Task: estimate the HSE06 hybrid DFT result for Li2ZnSiTe4 (I-4).
Answer: theoretical band gap 2.47 eV